When the (010) face of orthorhombic Hf<sub>2</sub>ZrIn<sub>3</sub> (#65) (6.6 Å slab) is calculated with optB88-vdW (remark: doubtful: it includes the strain energy of another functional's geometry), the surface energy is 1.4 J/m2.

We ran DFT (LDA) on the (110) face of cubic YRhPdIn (#216) (9.4 Å slab) (remark: doubtful: it includes the strain energy of another functional's geometry) and found that its surface energy is 1.4 J/m2.

When the (110) face of cubic tin (#205) (8.5 Å slab) is calculated with DFT (LDA) (remark: doubtful: it includes the strain energy of another functional's geometry), the surface energy is 0.5 J/m2. Measurements on Sn (I41/amd) find a mean surface energy of 0.68 J/m² (polycrystal).

When the (0001) surface of Sc4HfAl2 (R-3m) (14.5 Å film) is calculated with MS1 (remark: doubtful: it includes the strain energy of another functional's geometry), the surface energy is 1.2 J/m2.

We ran MEAM (force field) on the (110) surface of Fe4Pd5 (I4/mmm) (11.3 Å film) and found that its surface energy is 2.2 J/m2.

When the (11-20) surface of RbHS (R3m) (15.5 Å film) is calculated with PET-OMat-S (machine-learned potential), the surface energy is 0.2 J/m2.

When the (010) face of monoclinic BaIn<sub>4</sub>Sb<sub>2</sub> (#12) (7.6 Å slab) is calculated with DFT (r2SCAN) (remark: doubtful: it includes the strain energy of another functional's geometry), the surface energy is 0.4 J/m2.

We ran DFT (PBEsol) on the (11-20) face of rhombohedral HgMgTe<sub>2</sub> (#160) (4.6 Å slab) and found that its surface energy is 0.2 J/m2.

We ran DFT (PBEsol) on the (110) face of tetragonal Sr<sub>3</sub>BeN<sub>2</sub>O (#123) (10.6 Å slab) and found that its surface energy is 0.6 J/m2.

We ran DFT (PBEsol) on the (110) face of orthorhombic magnesium orthogermanate (#55) (8.9 Å slab) and found that its surface energy is 1.8 J/m2.

When a (11-20)-oriented Sc4PdZnGa2 surface (R-3m) (7.0 Å film) is calculated with DFT (PBEsol), the surface energy is 1.4 J/m2.

When the (110) face of orthorhombic SrSn<sub>4</sub> (#63) (4.6 Å slab) is calculated with r2SCAN+SOC (remark: doubtful: it includes the strain energy of another functional's geometry), the surface energy is 0.5 J/m2.